crystal, symmetry, system, method, remark, result
CaTiSiO5, C2/c, Ti on Si's site, r²SCAN with HSE06 band edges, -, N_unpaired (q = +4) 2; N_unpaired (q = +1) 1; N_unpaired (q = 0) 0.00
Cu2Sb, P4/nmm, "(101) surface, ending in Cu over Cu and Sb", r2SCAN, -, out-of-plane displacement of outer copper atoms (positive away from the slab centre) -0.50 Å
GeSiS3, P21/c, Ga on Ge's site, HSE06, -, charge-state transition level (+1/0) referenced to the VBM 1.30 eV; charge-state transition level (+1/0) under the CBM 1.60 eV; charge-state transition level (0/−1) referenced to the VBM 1.41 eV; charge-state transition level (0/−1) under the CBM 1.49 eV
hexagonal yttrium trifluoride, P63/m, calcium substitutional on yttrium (Ca(Y)), DD-RSH-CAM, further charges may be stable, charge-state transition level (0/−1) referenced to the VBM 3.75 eV; charge-state transition level (0/−1) under the CBM 10.54 eV
α-quartz silicon dioxide, P3221, phosphorus-magnesium pair (P(Si)–Mg(Si)), PBE0, -, "association energy (Mg(Si)′ + P(Si)^{•} -> (Mg(Si)–P(Si))^{×}, positive if bound) 1.91 eV; association energy (Mg(Si)′′ + P(Si)^{•} -> (Mg(Si)–P(Si))′, positive if bound) 2.74 eV"
tetragonal terbium chromate(V), I41/amd, -, r2SCAN, -, shortest Cr–O bond length 1.69 Å; shortest Tb–O bond length 2.32 Å
Ta2V0.75Co0.25O6, P42/mnm, randomly mixed alloy, r²SCAN+U, -, mixing energy 0.0 meV atom⁻¹; interaction parameter Ω 0.002 eV per shared site; total spin moment per atom 0.00 μB/atom; theoretical density 8.15 g/cm^3; volume in excess of the Vegard's law prediction 0.0 %
tetragonal BaLa2PtO5, P4/mbm, "magnesium substitutional on lanthanum (Mg(La)), Δμ at the growth limit of lowest defect ΔHf", r²SCAN with HSE06 band edges, further charges may be stable, "defect formation energy ΔHD,q (q = 0, EF = EV) 1.93 eV; defect formation energy ΔHD,q (q = -1, EF = EV) 2.50 eV"